- hcp elemental gadolinium(0001) slab, 5.8 Å film: revPBE largest spin moment on one atom 8.154 μB
- ZrTi4N5 (space group I4/m), (001) surface, 4.3 Å film: DFT (r2SCAN) work function 2.38 eV
- Fe2Mn(0001) slab (space group P-3m1), 7.1 Å film: MEAM (force field) surface energy 2.08 J/m²
- AlBN2(11-20) slab (space group R3m), 5.7 Å film: PBEsol+D3(BJ) electron affinity 2.66 eV
- Pb3S2Se(110) slab (space group I4/mmm), 11.9 Å film: PBE0@PBE computed band gap 2.17 eV
- As2Br3Cu6P3 (space group R3), neutral arsenic vacancy (VAs) (site 1 of 2), 28-atom cell: DFT-PBE (remark: doubtful: the moment doesn't fit the electron count, so bands are partly filled on this k-mesh) net spin moment of the cell 0.839 μB, largest spin moment on one atom 0.043 μB
- W2AlN (space group P63/mmc), (10-10) surface, 7.4 Å film: DFT-PBEsol (remark: doubtful: it includes the strain energy of another functional's geometry) surface energy 2.98 J/m²
- Al3InN6Sc2 (space group P31m): DFT-PBEsol lattice constant a 5.685 Å, lattice constant c 5.354 Å, density 4.097 g/cm³, mean distance to the nearest neighbour 1.944 Å, shortest distance between two atoms 1.878 Å